DFT results

Q: What does DFT-PBEsol give for La3As2Sb (P-3m1, #164)?
A: The enthalpy of formation is -1.43 eV per atom.

Task: estimate the HSE12 result for Ni3Al2Si (P4/mmm, #123).
Answer: calculated band gap 0.00 eV

Q: What does DFT (r2SCAN) give for Ca2AgCuAs2 (P-6m2, #187)?
A: The calculated band gap is 0.23 eV.

Q: What does SCAN+rVV10 give for LaInSi2 (P-3m1, #164) ((11-20) plane strained biaxially by -4.5%)?
A: The DOS within ~0.2 eV of EF is 0.305 states/eV per atom, the strain energy is 37.25 meV atom⁻¹ and the average in-plane stress (σxx + σyy)/2 (tensile > 0) is -5.803 GPa.

Task: estimate the PET-OMAD-S+D3(BJ) (machine-learned potential) result for Na2AgBi (Cmcm).
Answer: softest optical mode frequency at q = 0 (negative if unstable) 49.31 1/cm, mean phonon thermal conductivity κph at a temperature of 300 K 1.444 W m-1 K-1 and direction-averaged lattice contribution to the thermal conductivity at 300 K with every element isotopically pure 1.445 W m-1 K-1

Q: What does r2SCAN+rVV10 give for body-centered cubic vanadium (-0.75% strain applied along the [111] axis)?
A: The ρλ figure of merit for c-axis transport is 3.532 10⁻¹⁶ Ω m², the strain energy is 0.173 meV atom⁻¹ and the uniaxial stress (+ tensile, − compressive) is -0.399 GPa.

Q: What does DFT (r2SCAN) give for MoNiGe2 (P4mm, #99) (lattice fixed to that of MoNiCu2)?
A: The ⟨vF⟩ is 4.251 10⁵ m/s, the unscreened plasma energy averaged over polarisation directions is 5.682 eV, the ħω_p,ab is 6.517 eV, the c-axis unscreened plasma energy is 3.450 eV, the product of resistivity and electron mean free path, averaged over directions is 9.201 10⁻¹⁶ Ω m² and the in-plane ρλ product is 7.216 10⁻¹⁶ Ω m².

Q: What does PET-OMAD-S (machine-learned potential) give for ordered Mg0.5Hg0.5S (P-4m2, #115)?
A: The modulus of rigidity (Hill average) is 16.07 GPa, the VRH Young's modulus is 44.08 GPa, the c11 is 86.04 GPa, the c12 is 38.35 GPa, the c13 is 50.89 GPa and the c33 is 63.27 GPa.

Q: What does PET-OMat-S (machine-learned potential) give for Zr5Mo (C2/m, #12) ((001) plane strained biaxially by +1.2%)?
A: The average volume per atom is 22.1 Å^3/atom.

Task: estimate the DFT (r2SCAN) result for ordered WIn0.5Ga0.5O4 (Imm2, #44).
Answer: average volume per atom 11.3 Å^3/atom

Q: What does N12 give for RbAgZnO2 (I4mm, #107)?
A: The incompressibility is 38 GPa.

Q: What does MACE-MPA-0 (machine-learned potential) give for La3C2 (P-3m1, #164)?
A: The softest optical mode frequency at q = 0 (negative if unstable) is 47.12 1/cm.